Within r2SCAN+U, VMoF6 (space group Fm-3m) is found to have an electron density of states mass of 2.2 m_e, an effective density of conduction states at 300 K of 8.3e+19 per cm³, a distance to the next conduction band of its spin of 1.62 eV, a distance to the conduction bottom of the other spin of 1.36 eV, a hole mass of 13 m_e and a hole density of states mass of 13 m_e.

Ca2CrWO6 (space group P-1) was studied in r2SCAN+U, where its electron density of states mass equals 1.2 m_e, its effective density of conduction states at 300 K equals 3.1e+19 per cm³, its distance to the next conduction band of its spin equals 0.32 eV, its distance to the conduction bottom of the other spin equals 0.32 eV, its hole mass equals 3.4 m_e and its hole density of states mass equals 5.5 m_e.

monoclinic Na₂Ag₂HfSe₄ (space group C2/m) was studied in DFT (r2SCAN), where its electron density of states mass equals 1.1 m_e, its effective density of conduction states at 300 K equals 3e+19 per cm³, its distance to the next conduction band equals 0.65 eV, its hole mass equals 0.55 m_e, its hole density of states mass equals 0.95 m_e and its effective density of valence states at 300 K equals 2.3e+19 per cm³.

C8H8O3 (space group Cc) was studied in r2SCAN+rVV10, where its electron density of states mass equals 5.1 m_e, its effective density of conduction states at 300 K equals 2.9e+20 per cm³, its distance to the next conduction band equals 0.22 eV, its hole mass equals 8.4 m_e, its hole density of states mass equals 11 m_e and its effective density of valence states at 300 K equals 9.5e+20 per cm³.

trigonal PbInGaF₆ (space group P312) was studied in DFT (r2SCAN), where its electron density of states mass equals 5.7 m_e, its effective density of conduction states at 300 K equals 3.4e+20 per cm³, its distance to the next conduction band equals 0.80 eV, its hole mass equals 2.0 m_e, its hole density of states mass equals 2.8 m_e and its effective density of valence states at 300 K equals 1.2e+20 per cm³.

Within r2SCAN+U, ScGa2MoO6 (space group C2/c) is found to have an electron density of states mass of 0.45 m_e, an effective density of conduction states at 300 K of 7.7e+18 per cm³, a distance to the next conduction band of its spin of 0.91 eV, a hole mass of 5.5 m_e, a hole density of states mass of 4.5 m_e and an effective density of valence states at 300 K of 2.4e+20 per cm³.

Within r2SCAN+U, orthorhombic MnHfSb₂O₈ (space group Cmmm) is found to have an electron density of states mass of 0.38 m_e, an effective density of conduction states at 300 K of 5.9e+18 per cm³, a distance to the next conduction band of its spin of 2.07 eV, a hole mass of 8.5 m_e, a hole density of states mass of 8.9 m_e and an effective density of valence states at 300 K of 6.7e+20 per cm³.

monoclinic NaHg(SO₄)F (space group C2/c) was studied in DFT (r2SCAN), where its electron density of states mass equals 0.68 m_e, its effective density of conduction states at 300 K equals 1.4e+19 per cm³, its distance to the next conduction band equals 1.80 eV, its hole mass equals 3.4 m_e, its hole density of states mass equals 6.5 m_e and its effective density of valence states at 300 K equals 4.2e+20 per cm³.

Within DFT (r2SCAN), cubic elpasolite Cs₂KYF₆ is found to have an electron density of states mass of 0.48 m_e, an effective density of conduction states at 300 K of 8.4e+18 per cm³, a distance to the next conduction band of 1.08 eV, a hole mass of 11 m_e, a hole density of states mass of 29 m_e and an effective density of valence states at 300 K of 3.9e+21 per cm³.

monoclinic Na₂MnHf₂Se₆ (space group C2/m) was studied in r2SCAN+rVV10, where its electron density of states mass equals 1.4 m_e, its effective density of conduction states at 300 K equals 4.3e+19 per cm³, its distance to the next conduction band of its spin equals 0.06 eV, its hole mass equals 2.8 m_e, its hole density of states mass equals 4.7 m_e and its effective density of valence states at 300 K equals 2.6e+20 per cm³.

kieserite-type CoSeO₄·H₂O was studied in r2SCAN+U, where its electron density of states mass equals 0.53 m_e, its effective density of conduction states at 300 K equals 9.8e+18 per cm³, its distance to the next conduction band of its spin equals 0.22 eV, its hole mass equals 15 m_e, its hole density of states mass equals 13 m_e and its effective density of valence states at 300 K equals 1.2e+21 per cm³.

orthorhombic Ba₂MnS₃ (space group Pnma) was studied in r2SCAN+rVV10, where its electron density of states mass equals 0.63 m_e, its effective density of conduction states at 300 K equals 1.2e+19 per cm³, its distance to the next conduction band of its spin equals 0.13 eV, its hole mass equals 4.9 m_e, its hole density of states mass equals 4.3 m_e and its effective density of valence states at 300 K equals 2.2e+20 per cm³.

Within r2SCAN+U, Mn2HfF8 (space group C2/m) is found to have an electron density of states mass of 0.62 m_e, an effective density of conduction states at 300 K of 1.2e+19 per cm³, a distance to the next conduction band of its spin of 0.56 eV, a hole mass of 46 m_e, a hole density of states mass of 21 m_e and an effective density of valence states at 300 K of 2.4e+21 per cm³.

Within r2SCAN+rVV10, monoclinic C₂₂H₁₈O₆ (space group C2) is found to have an electron density of states mass of 11 m_e, an effective density of conduction states at 300 K of 9.5e+20 per cm³, a distance to the next conduction band of 0.25 eV, a hole mass of 7.0 m_e, a hole density of states mass of 5.6 m_e and an effective density of valence states at 300 K of 3.3e+20 per cm³.

Within r2SCAN+rVV10, orthorhombic Na₃GaBr₄ (space group Cmmm) is found to have an electron density of states mass of 1.3 m_e, an effective density of conduction states at 300 K of 3.6e+19 per cm³, a distance to the next conduction band of 0.50 eV, a hole mass of 1.8 m_e, a hole density of states mass of 5.6 m_e and an effective density of valence states at 300 K of 3.3e+20 per cm³.

Within r2SCAN+rVV10, monoclinic Dy₄N₂Te₃ (space group P2₁/c) is found to have an electron density of states mass of 2.3 m_e, an effective density of conduction states at 300 K of 8.9e+19 per cm³, a distance to the next conduction band of 0.00 eV, a hole mass of 0.48 m_e, a hole density of states mass of 0.90 m_e and an effective density of valence states at 300 K of 2.2e+19 per cm³.